[r²SCAN] alpha-quartz silicon dioxide (space group P3221), P dopant on a Si site neighboring a Sn dopant on a Si site (P(Si)–Sn(Si)), charge state +1 (remark: such values missed their lab check): initial-state O 1s core-level binding energy shift relative to the pristine crystal for an atom 3.1 Å from the defect center = 0.99 eV, initial-state Si 2p core-level binding energy shift relative to the pristine crystal for an atom 3.5 Å from the defect center = 1.28 eV, initial-state Si 2p core-level binding energy shift relative to the pristine crystal for an atom 3.6 Å from the defect center = 0.54 eV, initial-state Si 2p core-level binding energy shift relative to the pristine crystal for an atom 3.8 Å from the defect center = 1.28 eV, initial-state Si 2p core-level binding energy shift relative to the pristine crystal for an atom 4.0 Å from the defect center = 0.54 eV, initial-state Si 2p core-level binding energy shift relative to the pristine crystal for an atom 4.1 Å from the defect center = 1.16 eV
[r²SCAN] monoclinic HfO2 (space group P21/c), Sn on Hf's site next to interstitial N, charge +3 (remark: such values missed their lab check): oxygen 1s initial-state chemical shift in binding energy, referenced to the perfect lattice, for the atom with the 4th highest value among 4 distinct kinds lying 2.1 Å from the centre of the defect = 0.72 eV, O 1s EB(defective) − EB(pristine), initial state only, single atom, 3rd highest value of 4 kinds of site at 2.1 Å from the defect centre = 0.92 eV, O 1s BE shift vs. defect-free bulk in the initial-state approximation (single atom 2.1 Å from the defect centre, 2nd highest in value of 4 environments at this distance) = 2.49 eV, O 1s binding energy shift from the defect-free crystal in the initial-state approximation, for one atom 2.1 Å from the defect centre (highest value of 4 site types at this distance) = 2.93 eV, initial-state O 1s core-level binding-energy shift relative to the perfect crystal (single atom 2.2 Å from the defect center, lower value of the 2 inequivalent sites at that distance) = 1.05 eV, initial-state ΔEB(O 1s) w.r.t. perfect crystal (one atom at r = 2.2 Å from defect center, higher-valued of 2 site types at this r) = 2.66 eV
[r²SCAN] ordered Hf0.5Zr0.5O2 (space group Pc), Si dopant on a Hf site neighboring interstitial H (Si(Hf)–H(i)), polar orthorhombic phase, alternating Hf/Zr (001) layers, charge state -1 (remark: such values missed their lab check): initial-state O 1s core-level binding energy shift relative to the pristine crystal for an atom 2.6 Å from the defect center = -0.68 eV, initial-state O 1s core-level binding energy shift relative to the pristine crystal for an atom 3.4 Å from the defect center = -0.16 eV, initial-state O 1s core-level binding energy shift relative to the pristine crystal for an atom 3.6 Å from the defect center = -0.23 eV